First-principles data

Within r2SCAN+rVV10, the band of the torsion of OH bonded to Si (mixed with the bend of OH bonded to Hf; one mode per cell) at the reacting site after the step O-Hf(C5H5)2Cl* + H2O → O-Hf(C5H5)2(OH)* + HCl (earlier: HfCp2Cl2 binds at O-H and loses Cl as HCl) on α-cristobalite SiO2(101) with 4.9 single silanols per nm² (1.6 nm² cell) (remark: the product may have lower forms) is found to have a portion of the band attributable to the stated motion of 71 %.